DFT results

[DFT-LDA] carbon, nanosheet, two stacked monolayers, same orientation, carbon over hollow sites: electron work function = 4.51 eV
[PBE+D3(BJ)] HfSTe, nanosheet: electron work function = 4.60 eV
[DFT-LDA] tantalum disulfide, nanosheet, bilayer, parallel stacking, S over S: electron work function = 5.34 eV
[PBE+D3(BJ)] tantalum diselenide, nanosheet, bilayer, 180° twist, Se on top of Se: electron work function = 5.39 eV
[PBE+D3(BJ)] VSSe, nanosheet (remark: doubtful): electron work function = 5.44 eV
[DFT-LDA] niobium disulfide, nanosheet, bilayer, parallel stacking, S over S: electron work function = 6.32 eV
[PBE+D3(BJ)] YInCl2, nanosheet, bilayer, 180° twist, Cl on top of In (remark: doubtful): electron work function = 4.57 eV
[rev-vdW-DF2] iron(II) bromide, nanosheet, parallel-stacked bilayer with Br directly above non-interfacial Br: electron work function = 5.42 eV
[optB88-vdW] ZrTe2, sheet, two layers, parallel, Te over a deeper Te: electron work function = 5.04 eV
[r2SCAN+D3(BJ)] cobalt dioxide, nanosheet, bilayer, parallel stacking, O over O: electron work function = 8.09 eV
[PBE+D3(BJ)] Cr2S2Se, sheet, two layers, parallel, S over a deeper S: electron work function = 5.02 eV